Compound & Space group & Case & Theory & Remark & Hole effective mass (harmonic mean over directions) [m_0] \\
\hline
K2Li8NbO10Ta & P1 & +0.8% (010) biaxial strain & optB86b-vdW & - & 2.215 \\
sodium yttrium gold chloride Na2YAuCl6 & Fm-3m & at 4 GPa & GLLB-SC & - & 0.735 \\
Na2HfMoO6 & R3 & +1% uniaxial strain along [1-100] & DFT-PBEsol & doubtful & 3.200 \\
CaCdF4 & R-3m & - & DFT-PBE & doubtful & 4.029 \\
perovskite caesium calcium fluoride & - & - & RPBE+D3 & doubtful & 3.563 \\
GePb2Te3 & P3m1 & - & DFT-PBE & - & 0.918 \\
Mg7PbSe6Te2 & Amm2 & - & DFT-PBEsol & - & 2.208 \\
YTaO4 (yttrium orthotantalate) & P-4m2 & at 6 GPa & DFT-PBEsol & - & 1.270 \\